Computed values

1. In4GaP4Bi in Imm2: GGA-PBEsol (remark: without LO-TO splitting) maximum zone-center phonon frequency (no LO-TO splitting) 318 cm^-1
2. SnSi$_{5}$ in #156: SCAN calculated bandgap energy 0.24 eV
3. Pd$_{4}$Ti in #87: r2SCAN+rVV10 DOS near E$_{F}$ (about ±0.2 eV) 0.950 states/eV per atom
4. MgPt2 in P-62m: r2SCAN+SOC DOS near E$_{F}$ (about ±0.2 eV) 0.445 states/eV per atom
5. Mg$_{3}$Ba$_{2}$O$_{5}$ in #71: SevenNet-0 (machine-learned potential) enthalpy of formation -2.52 eV per atom
6. Al$_{4}$CuTi in #156: GGA-PBEsol ab-plane ρ × λ 9.238 10⁻¹⁶ Ω m², ρλ product along [001] 11.59 10⁻¹⁶ Ω m², ν (Hill average) 0.342, isotropic aggregate V$_{P}$ 6.003 km/s, v$_{t}$ (polycrystal) 2.939 km/s, θ$_{D}$ from the mean sound velocity 395.4 K
7. CuIr$_{2}$Ba in #160, -1.2% biaxial strain in the (0001) plane: PET-OMat-S (machine-learned potential) lowest optical-branch frequency at the BZ center (negative for an imaginary mode) 52.71 cm^-1
8. Pt5Ag3 in Cmmm: MVS DOS near E$_{F}$ (about ±0.2 eV) 0.691 states/eV per atom